DFT results

formula, space group, method, bulk density of states at the Fermi level [states/(eV atom)]
Ta2N, No. 164, PBEsol + non-self-consistent spin-orbit coupling on rescaled r2SCAN geometries, 0.367
Ni2Al3, No. 164, PBEsol on rescaled r2SCAN geometries, 0.273